First-principles data

Task: estimate the RPBE//r2SCAN+rVV10 result for the reaction OH(surface) + HBr(g) → Br(surface) + H2O(g) on hydroxylated α-Al2O3(0001), with 15.3 bridging OH per nm², after replacing 5.1 OH per nm² by Br (1.37 nm² cell) (remark: not checked against measurements; a rebuilt layer, which a real surface needn't reach).
Answer: mean energy change of the reaction on going from zero to this coverage 0.13 eV

Task: estimate the HSE06//r2SCAN+rVV10 result for the reaction 1/2 N2(g) → N(surface) on clean p(2×2)-reconstructed Ge(100) surface with asymmetric (buckled) dimers after uptake of 9.4 N atoms/nm² (surface area of 1.28 nm² per cell) (remark: r2SCAN+rVV10 missed its lab check on metals; a rebuilt layer, which a real surface needn't reach).
Answer: mean reaction energy between 6.2 nm⁻² and this coverage 0.08 eV

Q: What does HSE06//r2SCAN+rVV10 give for the reaction HF(g) → F(surface) + 1/2 H2(g) on Si(111):F (one F atop each top-layer Si atom) at an added F coverage of 1.7 per nm² (surface area of 1.15 nm² per cell) (remark: r2SCAN+rVV10 missed its lab check on metals; a rebuilt layer, which a real surface needn't reach)?
A: The mean energy change of the reaction on going from zero to this coverage is -0.27 eV.